Calculated properties

Compound & Space group & Method & Energy separation between the two highest valence bands [eV] \\
\hline
MgSiAsP & Cc & DFT-r2SCAN & 0.22 \\
KAc2NbO6 & C2/m, #12 & DFT-r2SCAN & 0.01 \\
La8Si5ON14 & P-1, #2 & DFT-r2SCAN & 0.01 \\
C30H28N2O4 & P-1, #2 & r2SCAN+rVV10 & 0.20 \\
Zn2Sn2SbAs3 & C2, #5 & r2SCAN+rVV10 & 0.02 \\
Ca2Pd(PO4)2 & C2/m, #12 & DFT-r2SCAN & 0.12 \\
C8F8 & I41/a, #88 & r2SCAN+rVV10 & 0.00 \\
Ca3Al2TiSi3O13F2 & P-1 & DFT-r2SCAN & 0.01 \\
Cs3K(TeO3)2 & P-3m1, #164 & r2SCAN+rVV10 & 0.00 \\
xilingolite (Pb3Bi2S6) & - & r2SCAN+rVV10 & 0.23 \\
Bi3CuO6 & P2/m, #10 & DFT-r2SCAN & 0.01 \\
CsK2Cu3As2 & R-3m, #166 & r2SCAN+rVV10 & 0.00 \\
AlN & P42/mnm & DFT-r2SCAN & 0.06 \\
Na4TlBr5 & Immm, #71 & r2SCAN+rVV10 & 1.44 \\
rhombohedral Bi2Se3 & R-3m & r2SCAN+rVV10 & 1.09 \\
NaBa2TcN4 & Pmmn, #59 & DFT-r2SCAN & 0.14 \\